Simulation summary

the aqueous cleavage of the Si-C bond of Si(OH)2F-CH3 (a cluster model of a low-k organosilicate) by two HF, 3 further explicit waters, etchant at 1 mol/L, its parts already together, associative path
functional: ωB97M-V/C-PCM//B3LYP-D4
remark: this method missed its lab check; B3LYP-D4 and ωB97M-V disagree, so the saddle may be misplaced
largest free energy barrier at 25 °C measured from the reactants or any preceding minimum: 143.9 kJ mol⁻¹
lg(k/s⁻¹) per bond from Eyring theory at 25 °C and c(preassociated etchant) = 1 mol/L: -12.4

the aqueous cleavage of the Si-Ge bond of SiH(GeH3)(OH)-GeH3 (a cluster model of SiGe) by HF with H3O⁺, 3 further explicit waters, etchant at 1 mol/L, its parts already together, associative path
functional: LC-ωPBE-D3(BJ)/SMD//B3LYP-D4
remark: this method missed its lab check; ωB97M-V's barriers for Ge and SiGe are far above those from measured etch rates
largest free energy barrier at 25 °C measured from the reactants or any preceding minimum: 110.3 kJ mol⁻¹
lg(k/s⁻¹) per bond from Eyring theory at 25 °C and c(preassociated etchant) = 1 mol/L: -6.5

the aqueous cleavage of the Si-N bond of Si(NH2)3-NH2 (a cluster model of silicon nitride) by water, 1 further explicit water, in pure water, associative path
functional: r2SCAN-D4/SMD//B3LYP-D4
remark: this method missed its lab check; ωB97M-V's Si-N barriers are far below those from measured etch rates
largest free energy barrier at 25 °C measured from the reactants or any preceding minimum: 75.8 kJ mol⁻¹
log10 of the Eyring rate constant per bond (s⁻¹) in pure water at 25 °C: -0.5

aqueous Ge–N bond cleavage by H2O in GeF3-NHGe(OH)3 (oxidized Ge nitride surface cluster), +3 explicit H2O, pure H2O, associative, not the lowest path found
functional: ωB97M-V/SMD//B3LYP-D4
remark: this method missed its lab check; rough, as a constrained structure stands in for a saddle
largest free energy barrier at 25 °C measured from the reactants or any preceding minimum: 43.7 kJ mol⁻¹